When Te at the P position in cubic BP is calculated with r2SCAN with HSE06 band edges (remark: a further charge may be stable; this method missed its lab check), the highest stable defect charge state is 1 e and the lowest stable defect charge state is 0.00 e. When the isolated neutral Lu–Re diatomic system (lowest-lying state found, measured from the free-atom dissociation limit) is calculated with scalar-relativistic MP2 (remark: not checked against measurements; lacks spin-orbit coupling, which matters here; far from CCSD(T), as second order isn't enough), the interaction energy at a separation of 1.5 Å is 17.21 eV, the interaction energy at a separation of 1.6 Å is 8.948 eV and the interaction energy at a separation of 1.8 Å is 1.908 eV. We ran DD-r2SCAN on Al at the Zr position paired with Ta at the Zr position in monoclinic ZrO2 (minimum-energy configuration at every charge state) (remark: the supercell may bias an open shell's anisotropy; not checked against measurements) and found that its lowest principal value of the force dipole tensor at defect charge q = -1, Fermi level at the top of the valence band (positive when it dilates the crystal) is -23.6 eV, its elastic dipole tensor, middle principal component, q = -1, EF at VBM, positive if the defect expands the lattice is -5.2 eV and its largest principal value of the elastic dipole tensor in charge state -1 with the Fermi level at the VBM (positive for lattice expansion) is -3.7 eV. We ran harmonic transition-state theory on RPBE//rev-vdW-DF2 on adsorbed N2H4 → adsorbed NH2NH + adsorbed H on Ru(0001) bearing 1.3 adsorbed chd per nm² (1.59 nm² cell, chd: 1,3-cyclohexadiene) (remark: the search may have missed a lower arrangement of the layer) and found that its log10 k_fwd (s⁻¹) at 200 °C is 6.4, its log10 k_fwd (s⁻¹) at 300 °C is 7.6, its log10 k_fwd (s⁻¹) at 400 °C is 8.5 and its log10 of the reverse reaction rate per site in s⁻¹ at unit coverages and 300 °C is 0.8. When Tc at the Ti position in rutile TiO2 (space group P4_2/mnm) (charge +2, spin 1/2, about C2 symmetry, nucleus: Ti with 6 O at 1.87 to 2.04 Å, 3.04 Å from the atom with the most spin, mean of 2 alike) is calculated with HSE, the spin-up minus spin-down electron count in the atom's Voronoi cell is 0.008 electrons, the s-orbital spin population in the atom's PAW sphere is 0.003 electrons, the net p-electron spin within the atom's projector augmented-wave sphere is 0.004 electrons and the Nd↑ − Nd↓ in the atom's PAW sphere is 0.004 electrons. We ran PBE0-D3(BJ) on r2SCAN+rVV10 geometries on the reaction Si-Si + HBr → Si-Br + H-Si of one molecule with one Si-Si bond in amorphous Si40O70 (SiOₓ, x = 1.75) (one site selected for a low-lying transition state, d(Si–Si) = 2.37 Å, attacked Si with 3 O and 1 Si neighbors, leaving Si with 3 O and 1 Si, ∠ at the latter = 107°, 110° and 112° from this bond) (remark: barely checked against measurements; the glass is a bond-switching model; other bonds change too; probably about 0.2 eV too low, to judge by coupled cluster on molecules) and found that its E(TS) − E(free molecule) − E(empty glass) is 1.03 eV and its energy barrier relative to the most stable pre-reaction complex at the bond is 1.22 eV. When C on O's site next to W on Hf's site in monoclinic HfO2 (space group P21/c) (charge 0, on the O site with 3 Hf at 2.04 to 2.14 Å, atom: Hf with 6 O at 2.04 to 2.24 Å and 1 C at 2.20 Å, 2.2 Å from the defect) is calculated with r²SCAN, the ground-state Bader charge of Hf is 2.56 e and the Bader charge difference Δq of Hf (defective minus pristine crystal) is -0.09 e. We ran PBEsol ΔSCF on r2SCAN+rVV10 geometries on a C atom (bonded to 2 H, O and C) of intact adsorbed EtOH on bare Si(111) reconstructed 2×2 with adatoms and rest atoms (adsorbed at a surface density of 0.65 × 10¹⁴ per cm²) (remark: not checked against measurements; the real surface's full reconstruction is left out; less sure, as electrons probably drifted into a level that the hole pulls down) and found that its C 1s core-level shift (CLS) vs. gas-phase EtOH C bonded to 2 H, O and C is 0.02 eV. We ran r²SCAN on an O atom (bonded to 2 Ga and 1 Zn; 3.69 Å from the defect) at interstitial H (charge +1; as a hydroxyl; nearest metals Ga at 2.3 Å, Ga at 2.4 Å, Ga at 2.6 Å, Zn at 2.6 Å and Ga at 3.1 Å) in amorphous gallium zinc oxide with an atomic Ga:Zn ratio of 5:1 (remark: not checked against measurements; a learned potential made the glass; without the cell's charged background, about 0.2 eV higher per unit of positive charge; with the core hole its sign may differ) and found that its initial-state O 1s core-level binding energy shift relative to the O average in the defect-free film is -0.05 eV and its initial-state O 1s core-level binding energy shift relative to the same atom in the defect-free structure is 0.04 eV. When antisite As on the Ga sublattice paired with antisite As on the Ga sublattice in zinc-blende GaAs (charge +2, atom: As with 4 As at 2.47 to 2.51 Å, part of the defect) is calculated with r²SCAN, the ground-state Bader charge of As is 0.10 e and the Bader charge difference Δq of As (defective minus pristine crystal) is 0.77 e. When Be on Ta's site in amorphous Ta50N32O18 (mean over sites) is calculated with PBEsol on r2SCAN geometries (remark: not checked against measurements; a learned potential made the glass), the substitution energy relative to bulk Be and bulk Ta is 0.40 eV. When an O atom (bonded to 2 Ga and 2 Zn; 3.86 Å from the defect) at interstitial H (charge +1; as a hydroxyl; nearest metals Zn at 2.3 Å, Zn at 2.4 Å, Zn at 2.6 Å, In at 2.8 Å and Zn at 3.0 Å) in a-InGaZnO (In:Ga:Zn = 5:1:3) is calculated with r²SCAN (remark: not checked against measurements; a learned potential made the glass; without the cell's charged background, about 0.2 eV higher per unit of positive charge; with the core hole its sign may differ), the initial-state O 1s core-level binding energy shift relative to the O average in the defect-free film is 0.39 eV and the initial-state O 1s core-level binding energy shift relative to the same atom in the defect-free structure is -0.01 eV.